First-principles data

oxygen vacancy in TiN(001)/m-HfO2(010)/TiN(001) stack with 7.5 extra O atoms per nm², N = 9.4×10¹³ cm⁻², m-HfO2 site coordinated to 3 Hf, 4.4 Å from the electrode's outermost plane at interface 2; LAK (remark: one site in one model; not checked against measurements); defect formation energy, E_F set by the metal electrode, μ from the total energy of the O2 molecule 4.96 eV; scavenging energy to move this site's O into the electrode (negative if favourable), on an inner site of the electrode's N, which is pushed towards the interface or into it 4.38 eV; O scavenging energy, site to pre-existing electrode N vacancy (negative if favorable) -0.23 eV; energy change on moving this site's O atom to the closer interface (negative if energetically favorable) 2.71 eV
interstitial O in a stack of orthorhombic Hf0.5Zr0.5O2 between TiN(111) electrodes, in the electrode, 2.6 Å from interface 1, 6.3×10¹³ cm⁻²; GGA-PBEsol (remark: one site in one model; only metastable here; not checked against measurements); defect formation energy, E_F set by the metal electrode, μ from the total energy of the O2 molecule 1.10 eV
interstitial O in a stack of amorphous HfO2 between Ti3AlC(001) electrodes, 4.0 Å inside the electrode from interface 1, 7.2×10¹³ per cm²; HSE (remark: one site in one model; run without spin; not checked against measurements); defect formation energy, E_F set by the metal electrode, μ from the total energy of the O2 molecule -4.22 eV
oxygen vacancy defect in an amorphous HfO2 capacitor with top and bottom TaN(001) electrodes and 4.8 more oxygen atoms per nm², in the a-HfO2 dielectric, 8.1 Å from the terminating plane of the electrode at interface 2, first shell of 3 Hf, density per area 8.0×10¹³ cm⁻²; r²SCAN (remark: one site in one model; only metastable here; includes a wider rearrangement of the stack; not checked against measurements); defect formation energy, E_F set by the metal electrode, μ from the total energy of the O2 molecule 5.87 eV; O scavenging energy, site to pre-existing electrode N vacancy (negative if favorable) 3.96 eV; energy change on moving this site's O atom to the closer interface (negative if energetically favorable) 3.01 eV
interstitial fluorine in a monoclinic ZrO2(010) stack between TiN(001) electrodes, enriched by 5.5 O per nm², in ZrO2 (monoclinic), d = 10.8 Å from the outer electrode plane at interface 1, 9.2x10^13 cm^-2; LAK (remark: one site in one model; only one void was searched; not checked against measurements); defect formation energy, E_F set by the metal electrode, μ from the total energy of the F2 molecule -2.43 eV
Si_Hf substitutional defect in the Pt(111)/m-HfO2(010)/Pt(111) heterostructure, N = 9.4×10¹³ cm⁻², m-HfO2 site coordinated to 7 O, 3.2 Å from the electrode's outermost plane at interface 1; HSE (remark: one site in one model; the defect moves or rebonds away from this site; run without spin; a hybrid's energy for a metal is a doubtful reference; not checked against measurements); defect formation energy at the Fermi level of the electrode, relative to Si and hcp Hf 2.69 eV
La replacing Si in the Mo(110) / a-SiO2 / Mo(110) stack with 1.8 O atoms per nm² in excess, in the a-SiO2 dielectric, 7.2 Å from the terminating plane of the electrode at interface 1, first shell of 4 O, density per area 8.9×10¹³ cm⁻²; LAK (remark: one site in one model; includes a wider rearrangement of the stack; not checked against measurements); formation energy at the electrode's Fermi level (against double hcp La and Si) -1.59 eV
N interstitial in an amorphous SiO2 stack sandwiched between TiN(001) electrodes, with 1.7 more O atoms per nm², at interface 1, 2.0 Å away from the last atomic plane of the electrode, 8.6×10¹³ cm⁻²; GGA-PBEsol (remark: one site in one model; not checked against measurements); defect formation energy, E_F set by the metal electrode, μ from the total energy of the N2 molecule 0.59 eV
V_O in a monoclinic-HfO2(001) stack between TaC(001) electrodes, 2.1 Å from the outermost atomic plane of the electrode at interface 1, coordinated by 2 Hf and 1 Ta, 7.5×10¹³ cm⁻²; r²SCAN (remark: one site in one model; includes another atom's leaving its site; not checked against measurements); defect formation energy, E_F set by the metal electrode, μ from the total energy of the O2 molecule 5.14 eV; scavenging energy for moving this site's O to an interstitial site inside the electrode (negative = favourable) 6.35 eV; O scavenging energy, site to pre-existing electrode C vacancy (negative if favorable) 2.31 eV; energy change on moving this site's O atom to the closer interface (negative if energetically favorable) 1.14 eV
extra H atom at an interstitial site in an Mo(110)/a-Al2O3/Mo(110) sandwich, 9.0 Å from the electrode's outer plane at interface 2, in the amorphous Al2O3, 8.9×10¹³ per cm²; LAK (remark: one site in one model; a lone defect's would differ; only one void was searched; not checked against measurements); defect formation energy, E_F set by the metal electrode, μ from the total energy of the H2 molecule 0.40 eV
interstitial oxygen in an m-HfO2(010) stack contacted on both sides by Mo(110) electrodes, at interface 1, 1.5 Å away from the last atomic plane of the electrode, 9.4×10¹³ cm⁻²; r²SCAN (remark: one site in one model; not checked against measurements); defect formation energy, E_F set by the metal electrode, μ from the total energy of the O2 molecule -4.68 eV
Al_W defect in an MIM stack of amorphous SiO2 between W(110) electrodes with an excess of 1.8 O/nm², topmost electrode plane facing the oxide at interface 1, 2 O + 8 W ligands, N_s = 8.8×10¹³ cm⁻²; r²SCAN (remark: one site in one model; not checked against measurements); formation energy at the electrode's Fermi level (against fcc Al and bcc W) -0.69 eV